First-principles data

- the reaction star-C4* → CCC* + C* on Mo(321), star-C4: three bare carbon atoms around a fourth: harmonic transition-state theory on rev-vdW-DF2 (remark: this method missed its lab check on barriers) 200 °C forward rate constant, log10(k/s⁻¹) 11.4, 300 °C forward rate constant, log10(k/s⁻¹) 11.8, 400 °C forward rate constant, log10(k/s⁻¹) 12.0, lg(k$_{rev}$/s⁻¹) at 300 °C, site-normalised, unit coverages -0.3
- bare (111) face of copper, (cyclopentadienyl)tris(dimethylamido)hafnium adsorbed on a full inhibitor layer of 1-hexyne (bound by BuCCH → C6H9* + ½ H2; 6.1 per nm²), cell footprint 1.48 nm²: optB88-vdW//r2SCAN+rVV10 (remark: not checked against measurements) non-dissociative adsorption energy (negative if bound) -0.66 eV